Calculated properties

Ga3BN4 [P-43m, no. 215] / PBEsol+D3 / mixing enthalpy with respect to F-43m GaN and F-43m BN 196.7 meV/atom
GaBN2 [P-4m2, no. 115] / MACE-MPA-0+D3(BJ) (machine-learned potential) (remark: doubtful: the cell and its end members may not have kept one structure) / mixing enthalpy with respect to F-43m GaN and F-43m BN 326.3 meV/atom